Calculated properties

WZrAg2O6 (space group R3)
functional: M06-HF
theoretical electronic band gap: 10.7 eV

CdH12TeO9 (space group R3)
functional: evGW0@r2SCAN
theoretical direct gap Eg,dir: 7.125 eV